[HSE06 (relaxed in HSE06)] O_i in a-In-Ga-Zn-O (In:Ga:Zn = 2:3:1) (remark: a learned potential made the glass; not checked against measurements, and a related check on crystals missed): site-to-site standard deviation of the 0/-2 thermodynamic transition level = 0.21 eV, site-to-site standard deviation of the 0/-1 thermodynamic transition level = 0.31 eV, site-to-site standard deviation of the -1/-2 thermodynamic transition level = 0.28 eV, standard deviation of ε(0/-2) − E_VBM across sites = 0.21 eV, standard deviation of ε(0/-1) − E_VBM across sites = 0.32 eV, standard deviation of ε(-1/-2) − E_VBM across sites = 0.28 eV
[DD-PBE0] hydrogen-occupied oxygen vacancy (one H) in a-In-Si-Zn-O, metal atomic ratio In:Si:Zn = 3:1:2 (remark: a learned potential made the glass; not checked against measurements; some of its traps are shallow in r2SCAN, and may ionise in a larger cell; at some sites another trap is over 1 eV lower): site-to-site standard deviation of the +1/-1 thermodynamic transition level = 0.22 eV, σ of ε(+1/-1) over sites, after any downhill hop at each charge = 0.19 eV
[HSE] O_i in a-In-Ga-Zn-O (In:Ga:Zn = 1:3:6) (remark: a learned potential made the glass; not checked against measurements, and a related check on crystals missed): site-to-site standard deviation of the 0/-2 thermodynamic transition level = 0.14 eV
[r²SCAN] O-site vacancy in 14:1 In:W amorphous oxide (cation atomic ratio) (remark: a learned potential made the glass; not checked against measurements; the RPA puts such levels lower in energy; single trapped electrons weren't searched, and may be lower in hybrids; some of its traps are shallow in r2SCAN, and may ionise in a larger cell; leaves out sites that trap nothing; at some sites another trap is over 1 eV lower): site-to-site standard deviation of the +2/0 thermodynamic transition level = 0.59 eV, σ of ε(+2/0) over sites, after any downhill hop at each charge = 0.51 eV, inter-site standard deviation of the ε(+2/0) transition level, same-site charge states = 0.30 eV
[r²SCAN] V_O in amorphous In-Sn-Zn-O (In:Sn:Zn = 3:1:2 at. ratio) (remark: a learned potential made the glass; not checked against measurements; the RPA puts such levels lower in energy; some of its traps are shallow in r2SCAN, and may ionise in a larger cell; leaves out sites that trap nothing; at some sites another trap is over 1 eV lower): site-to-site standard deviation of the +2/0 thermodynamic transition level = 0.24 eV, σ of ε(+2/0) over sites, after any downhill hop at each charge = 0.27 eV, inter-site standard deviation of the ε(+2/0) transition level, same-site charge states = 0.24 eV
[HSE06 (relaxed in HSE06)] O-site vacancy in 5:1 In:Zn amorphous oxide (cation atomic ratio) (remark: a learned potential made the glass; not checked against measurements; the RPA puts such levels lower in energy; some of its traps are shallow in r2SCAN, and may ionise in a larger cell; leaves out sites that trap nothing; at some sites another trap is over 1 eV lower): site-to-site standard deviation of the +2/0 thermodynamic transition level = 0.45 eV
[HISS] nitrogen incorporated in place of oxygen in an amorphous oxide of In, Ga and Zn in the atomic ratio 1:1:4 (remark: a learned potential made the glass; not checked against measurements, and a related check on crystals missed): site-to-site standard deviation of the +1/-1 thermodynamic transition level = 0.25 eV
[DD-PBE0] O vacancy capturing one H in amorphous Ga-Sn-O (Ga:Sn = 1:1) (remark: a learned potential made the glass; not checked against measurements; some of its traps are shallow in r2SCAN, and may ionise in a larger cell; at some sites another trap is over 1 eV lower): site-to-site standard deviation of the +1/-1 thermodynamic transition level = 0.37 eV, σ of ε(+1/-1) over sites, after any downhill hop at each charge = 0.48 eV
[HSE] H interstitial defect in a-In-Ga-Sn-Zn-O (In:Ga:Sn:Zn = 2:1:1:2 at.) (remark: a learned potential made the glass; not checked against measurements; the RPA puts such levels lower in energy; some of its traps are shallow in r2SCAN, and may ionise in a larger cell): site-to-site standard deviation of the +1/-1 thermodynamic transition level = 0.22 eV, σ of ε(+1/-1) over sites, after any downhill hop at each charge = 0.23 eV
[HISS] N on O's site in amorphous Ga-Zn oxide (Ga:Zn = 2:1) (remark: a learned potential made the glass; not checked against measurements, and a related check on crystals missed; a single hole may be bound too weakly): site-to-site standard deviation of the +1/0 thermodynamic transition level = 0.29 eV, site-to-site standard deviation of the 0/-1 thermodynamic transition level = 0.41 eV, standard deviation of ε(+1/0) − E_VBM across sites = 0.28 eV, standard deviation of ε(0/-1) − E_VBM across sites = 0.50 eV
[r²SCAN] substitutional N on the O site in amorphous In-Ga-O (In:Ga = 1:5) (remark: a learned potential made the glass; not checked against measurements, and a related check on crystals missed; a single hole may be bound too weakly): site-to-site standard deviation of the +1/0 thermodynamic transition level = 0.39 eV, site-to-site standard deviation of the 0/-1 thermodynamic transition level = 0.41 eV, standard deviation of ε(+1/0) − E_VBM across sites = 0.35 eV, standard deviation of ε(0/-1) − E_VBM across sites = 0.39 eV
[HSE06 (relaxed in HSE06)] V_O in amorphous Ga-Sn-Zn-O (Ga:Sn:Zn = 1:2:4 at. ratio) (remark: a learned potential made the glass; not checked against measurements; the RPA puts such levels lower in energy; some of its traps are shallow in r2SCAN, and may ionise in a larger cell): site-to-site standard deviation of the +2/0 thermodynamic transition level = 0.54 eV, σ of ε(+2/0) over sites, after any downhill hop at each charge = 0.42 eV, inter-site standard deviation of the ε(+2/0) transition level, same-site charge states = 0.29 eV
[HSE06 (relaxed in HSE06)] hydrogen interstitial defect in a-In-Y-O, In/Y = 5/1 (remark: a learned potential made the glass; not checked against measurements; the RPA puts such levels lower in energy): site-to-site standard deviation of the charge transition level ε(+1/-1) with the -1 state restricted to the hydride = 0.26 eV